## Ba6SSe3Te2 in C2/m, neutral Ba vacancy (next to 2 S, 3 Se and 1 Te), 36-atom cell
r2SCAN+D3(BJ) results
remark: doubtful: the moment doesn't fit the electron count, so bands are partly filled on this k-mesh
net spin magnetic moment per cell: 1.111 μB
maximum atom-resolved spin moment: 0.349 μB

## Li₂HfBr₆ in P3̄1m, no. 162, neutral Fᵢ center, supercell of 27 atoms
HLE16 results
net spin magnetic moment per cell: 1 μB
maximum atom-resolved spin moment: 0.537 μB

## ordered InTe₀.₁₂₅S₀.₂₅Se₀.₆₂₅ in P3m1, no. 156, P_S center (site 1 of 2), 1 of 6 replaced
r2SCAN+D3(BJ) results
remark: doubtful
net spin magnetic moment per cell: 0.125 μB
maximum atom-resolved spin moment: 0.048 μB

## ordered Cd₀.₈Zn₀.₂S in I4̄, no. 82, As_S center (next to 4 Cd), 1 of 15 replaced
optPBE-vdW results
net spin magnetic moment per cell: 0.968 μB
maximum atom-resolved spin moment: 0.222 μB

## NiAs-type PtSn in P6₃/mmc, no. 194, Fe_Pt center, 1 of 16 replaced
AM05 results
remark: doubtful
net spin magnetic moment per cell: 1.858 μB

## AlNbO₄ in F4̄3m, no. 216, neutral Vac_Al center, supercell of 24 atoms
LDA results
net spin magnetic moment per cell: 3 μB
maximum atom-resolved spin moment: 0.343 μB

## La₂FeZnO₆ in R3̄, no. 148, Sr_La center, 1 of 8 replaced
r²SCAN results
net spin magnetic moment per cell: 15 μB
maximum atom-resolved spin moment: 3.288 μB

## Y₂ScIn₃Se₆ in C2/m, no. 12, Cd_In center (site 2 of 2), 1 of 12 replaced
r2SCAN+rVV10 results
remark: doubtful: the moment doesn't fit the electron count, so bands are partly filled on this k-mesh
net spin magnetic moment per cell: 0.750 μB
maximum atom-resolved spin moment: 0.296 μB

## B₄P₂AsSb in P4̄m2, no. 115, neutral Vac_As center, supercell of 32 atoms
r²SCAN results
net spin magnetic moment per cell: 1 μB
maximum atom-resolved spin moment: 0.112 μB

## BaSr₂CrF₈ in P1̄, no. 2, neutral Cuᵢ center, supercell of 36 atoms
PBEsol results
net spin magnetic moment per cell: 11 μB
maximum atom-resolved spin moment: 3.152 μB

## ordered Cd₀.₅Zn₀.₅S₀.₇₅Se₀.₂₅ in R3m, no. 160, neutral Vac_Cd center (site 1 of 2), supercell of 32 atoms
SOGGA results
remark: doubtful: the moment doesn't fit the electron count, so bands are partly filled on this k-mesh
net spin magnetic moment per cell: 1.458 μB
maximum atom-resolved spin moment: 0.156 μB

## CaGe2O5 in Pbam, In substituting for Ge (6-fold site), 1 in 8
LDA results
net spin magnetic moment per cell: 1 μB
maximum atom-resolved spin moment: 0.169 μB

## chalcopyrite CuAlS₂, Hg_Cu center, 10% Hg doping
LDA results
net spin magnetic moment per cell: 0.922 μB
maximum atom-resolved spin moment: 0.220 μB

## ordered In₁.₅Al₁.₅BN₄ in Cmm2, no. 35, neutral Vac_Al center (site 2 of 2), supercell of 32 atoms
LDA results
net spin magnetic moment per cell: 0.970 μB
maximum atom-resolved spin moment: 0.333 μB

## Rb2RhF6 in P-3m1, K-on-Rb substitution, 1 out of 6
r²SCAN results
net spin magnetic moment per cell: 3 μB
maximum atom-resolved spin moment: 0.650 μB

## ordered AlP₀.₂As₀.₂Sb₀.₆ in R3m, no. 160, Si_Al center (next to 3 P and 1 Sb), 1 of 20 replaced
rMS-RPBEl results
remark: doubtful: the moment doesn't fit the electron count, so bands are partly filled on this k-mesh
net spin magnetic moment per cell: 0.558 μB
maximum atom-resolved spin moment: 0.090 μB

## Li₃CuCl₄ in R3m, no. 160, neutral Vac_Li center (site 3 of 3), supercell of 32 atoms
WC results
net spin magnetic moment per cell: 0.994 μB
maximum atom-resolved spin moment: 0.190 μB

## zinc-blende InP in F-43m, Na substituting for In, 1 in 16
r²SCAN results
remark: doubtful: the moment doesn't fit the electron count, so bands are partly filled on this k-mesh
net spin magnetic moment per cell: 0.889 μB
maximum atom-resolved spin moment: 0.079 μB

## HCuTlSO5 in P21/m, neutral O vacancy (site 1 of 4), 36-atom cell
HSE06 results
net spin magnetic moment per cell: 2 μB
maximum atom-resolved spin moment: 0.782 μB

## ScBi₂SbSe₆, P_Se center (site 2 of 6) in a sheet, 1 of 24 replaced
HSE06 results
remark: doubtful
net spin magnetic moment per cell: 0.500 μB
maximum atom-resolved spin moment: 0.071 μB

## MnZnFe₄O₈ in F4̄3m, no. 216, neutral Vac_O center (next to 3 Fe and 1 Mn), supercell of 28 atoms
HISS results
net spin magnetic moment per cell: 18 μB
maximum atom-resolved spin moment: 4.284 μB

## O1-NiO2 in P-3m1, Cr substituting for Ni, 1 in 9
rVV10 results
net spin magnetic moment per cell: 2 μB
maximum atom-resolved spin moment: 1.588 μB

## ordered Cs₀.₅Rb₀.₅LaO₂ in P6̄m2, no. 187, neutral Vac_O center (site 1 of 2), supercell of 32 atoms
r²SCAN results
net spin magnetic moment per cell: 0.000 μB
maximum atom-resolved spin moment: 0.000 μB

## In4P3As in I212121, Ge substituting for As, 1 in 4
r2SCAN+D3(BJ) results
remark: doubtful
net spin magnetic moment per cell: 0.318 μB
maximum atom-resolved spin moment: 0.079 μB